| Compound | Symmetry | System | Functional | Bader charge of the Ti atom in charge state +4 [e] | Bader charge of the Ti atom in charge state +2 [e] |
|---|---|---|---|---|---|
| rutile germanium dioxide | P42/mnm | Ti interstitial | DFT-r2SCAN | 2.27 | 2.00 |